Simulation summary

Ti3Ta4NbC4 (space group P3m1), neutral Ti-on-Ta antisite (site 3 of 4), 48-atom cell
functional: r2SCAN
density of states within about 0.4 eV of the Fermi level: 0.612 states/eV per atom

Sr8ZnAg (space group Cmmm)
functional: PBEsol
density of states within about 0.4 eV of the Fermi level: 1.089 states/eV per atom
shear modulus (Hill average): 10.28 GPa
Young's modulus (Hill average): 25.60 GPa
highest zone-centre vibration of the computed cell: 116.2 cm⁻¹
energy of mixing from Sr4Zn and Sr4Ag in the I4/mmm structure: 4.887 meV/atom
Poisson's ratio (Hill average): 0.244

SrMgIn3 (space group I-4m2, no. 119)
functional: PBEsol
density of states within about 0.4 eV of the Fermi level: 0.284 states/eV per atom

B2 NiMn (space group Pm-3m), Zn substituting for Mn, 25% Zn
functional: WC
density of states within about 0.4 eV of the Fermi level: 0.735 states/eV per atom
spin polarisation near the Fermi level: -30.58 %
net spin moment of the cell: 12.95 μB
largest spin moment on one atom: 3.319 μB

ZrPd7As2 (space group I4/mmm, no. 139)
functional: PBEsol
density of states within about 0.4 eV of the Fermi level: 0.429 states/eV per atom

FeCoNiAl (space group F-43m, no. 216), neutral Al antisite on the Ni site (AlNi), 32-atom cell
functional: HSE06
density of states within about 0.4 eV of the Fermi level: 0.218 states/eV per atom
spin polarisation near the Fermi level: -3.82 %
net spin moment of the cell: 44.21 μB
largest spin moment on one atom: 3.466 μB

LaPdTl (space group P31m, no. 157), neutral interstitial N atom (N_i), 27-atom cell
functional: r²SCAN+SOC
density of states within about 0.4 eV of the Fermi level: 0.604 states/eV per atom

ZrTiSn2S8 (space group P2/m), As substituting for S (next to 2 Sn and 1 Zr), 1 in 16
functional: LDA
remark: doubtful: it relaxed to a cell whose proportions differ from the given one's by over 8%
density of states within about 0.4 eV of the Fermi level: 0.294 states/eV per atom

Pt3NiAl5 (space group P3m1, no. 156), Fe on the Al site (FeAl) (site 4 of 5), 1 in 20
functional: r2SCAN
density of states within about 0.4 eV of the Fermi level: 0.522 states/eV per atom
spin polarisation near the Fermi level: 1.21 %
net spin moment of the cell: 3.196 μB
largest spin moment on one atom: 3.367 μB

Ti3InN (space group Cmmm, no. 65), B on the N site (BN), 1 in 6
functional: vdW-DF2
density of states within about 0.4 eV of the Fermi level: 0.721 states/eV per atom

LaAuGa2Al4 (space group P4/mmm, no. 123)
functional: HSE06
density of states within about 0.4 eV of the Fermi level: 0.202 states/eV per atom
shear modulus (Hill average): 39.55 GPa
Young's modulus (Hill average): 103.1 GPa
elastic constant C11: 112.3 GPa
elastic constant C12: 70.72 GPa
elastic constant C13: 70.48 GPa

Ti2SiMoC4 (space group P3m1), B substituting for C (next to 1 Si and 3 Ti), 1 in 16
functional: HSE06
density of states within about 0.4 eV of the Fermi level: 0.199 states/eV per atom

TiMo5Al2 (space group P-4m2, no. 115), neutral Al antisite on the Ti site (AlTi), 32-atom cell
functional: r2SCAN
density of states within about 0.4 eV of the Fermi level: 0.572 states/eV per atom

V4In2CN (space group P-3m1, no. 164), P on the N site (P_N), 1 in 4
functional: HSE12s
remark: doubtful: the cells may differ in a second way, such as a distortion that only some of them made, so their differences needn't come from the stated change
density of states within about 0.4 eV of the Fermi level: 0.501 states/eV per atom

Co7Cu3 (space group P3m1), Li substituting for Cu (site 1 of 3), 16.7% Li
functional: MVS
density of states within about 0.4 eV of the Fermi level: 0.728 states/eV per atom
spin polarisation near the Fermi level: -64.21 %
net spin moment of the cell: 24.48 μB
largest spin moment on one atom: 1.860 μB

YPt2Al (space group R-3m, no. 166)
functional: TASK
density of states within about 0.4 eV of the Fermi level: 0.422 states/eV per atom